First-principles data

| Crystal | Method | Energy per unit interface area [J/m^2] |
|---|---|---|
| ErAs on In2AsP(001) | r²SCAN | 0.998 |
| W contact to In₂AsP (110) | r²SCAN | 1.66 |